DFT results

| Compound | System | Theory | Remark | Result |
|---|---|---|---|---|
| bare Mo(110) | C atom (in C2H4; bonded to 2 H and C, and to 3 Mo of the surface) of the adsorbed product of the step Et* → CH2=CH2* + H* (earlier: Et is adsorbed alone), coverage 0.89 per nm² | r2SCAN ΔSCF on r2SCAN+rVV10 geometries | not checked against measurements; the product may have lower forms | vacuum-referenced C 1s binding-energy shift (work function of the adsorbate-free surface added) vs. gas-phase C₂H₆ (C bonded to 3 H and C) -1.76 eV; carbon 1s binding energy shift excluding final-state relaxation (measured from C with 3 H and one C as bonded neighbours in C₂H₆ vapour, aligned to the vacuum level by adding the adsorbate-free work function) 2.18 eV; final-state contribution to the C 1s core-level shift relative to C bonded to 3 H and C in gas-phase C₂H₆ after adding the work function of the adsorbate-free surface -3.94 eV |
| amorphous SiO2 with 4.1 Si-CH3 per nm² | C atom (in a molecule with no bond to the surface; bonded to 3 H and N; one of 6 alike) of intact adsorbed HfCp(NMe2)3, coverage 0.69 per nm² | PBEsol ΔSCF on r2SCAN+rVV10 geometries | not checked against measurements; one small patch, and a learned potential made the glass | C 1s core-level shift (CLS) from the C site with 3 H and one N as bonded neighbors in gas-phase Hf(C5H5)(NMe2)3 -1.06 eV |
| β-Si₃N₄(0001) surface with 6.0 NH₂ and 6.0 NH groups per nm² | C atom (in C10H24MoN3; bonded to 3 H and C; one of 6 alike) of the adsorbed product of the step N-H* + Mo(NtBu)2(NMe2)2 → N-Mo(NtBu)2(NMe2)* + HNMe2, coverage 0.67 × 10¹⁴ cm⁻² | r2SCAN ΔSCF on r2SCAN+rVV10 geometries | not checked against measurements; the product may have lower forms | core-level C 1s binding-energy shift (relative to C bonded to 3 H and C in gaseous Mo(NtBu)2(NMe2)2) -0.73 eV; initial-state part of the C 1s shift (relative to C bonded to 3 H and C in gaseous Mo(NtBu)2(NMe2)2) -0.07 eV; final-state (screening) part of the C 1s shift (relative to C bonded to 3 H and C in gaseous Mo(NtBu)2(NMe2)2) -0.66 eV |
| bare monoclinic HfO2(001) | C atom (in C2H5S; bonded to 2 H, C and S) of reacted EtSH (split into C2H5S (on Hf) and H (on O)), coverage 0.95 per nm² | PBEsol ΔSCF on r2SCAN+rVV10 geometries | not checked against measurements; the surface is metastable, as it has a lower form; other products may be lower | core-level C 1s binding-energy shift (relative to C bonded to 2 H, C and S in gaseous EtSH) -1.18 eV |
| bare Si(100), with buckled dimers (p(2×2)) | C atom (in C4H10Ga; bonded to 2 H, C and Ga; one of 2 alike) of reacted GaEt3 (split into C4H10Ga (on Si) and C2H5 (on Si)), coverage 0.85 per nm² | r2SCAN ΔSCF on r2SCAN+rVV10 geometries | not checked against measurements; other products may be lower | core-level C 1s binding-energy shift (relative to C bonded to 2 H, C and Ga in gaseous GaEt3) -0.75 eV; initial-state part of the C 1s shift (relative to C bonded to 2 H, C and Ga in gaseous GaEt3) 0.79 eV; final-state (screening) part of the C 1s shift (relative to C bonded to 2 H, C and Ga in gaseous GaEt3) -1.54 eV |
| Ru(0001), with a quarter layer of O in hcp hollows (2×2) | C atom (bonded to H, O and C) of intact adsorbed MeCHO, coverage 0.99 per nm² | RPBE ΔSCF on r2SCAN+rVV10 geometries | not checked against measurements | core-level C 1s binding-energy shift (relative to C bonded to H, O and C in gaseous MeCHO, after adding the adsorbate-free surface's work function) -3.45 eV |
| bare α-Al2O3(0001) | C atom (bonded to 2 H, N and C; one of 4 alike) of intact adsorbed SiH2(NEt2)2, coverage 0.73 per nm² | r2SCAN ΔSCF on r2SCAN+rVV10 geometries | not checked against measurements; partly dissociated, with a bond stretched by over 18% | core-level C 1s binding-energy shift (relative to C bonded to 2 H, N and C in gaseous SiH2(NEt2)2) -0.59 eV; initial-state part of the C 1s shift (relative to C bonded to 2 H, N and C in gaseous SiH2(NEt2)2) 0.33 eV; final-state (screening) part of the C 1s shift (relative to C bonded to 2 H, N and C in gaseous SiH2(NEt2)2) -0.92 eV |
| SiO₂ on a 4H-SiC(112̄0) substrate | C atom (bonded to 4 Si at 1.83 to 1.91 Å; 1.9 Å from the defect's centre; 2.3 Å into the 4H-SiC from the interface) at a Si dangling bond (backed by three C) (charge -1; 0.6 Å into the 4H-SiC from the interface) in a stack | r2SCAN ΔSCF on HSE06 geometries | atoms' shifts narrowly missed their lab check; one small model of the interface | change in the same atom's C 1s binding energy on introducing the defect -1.00 eV |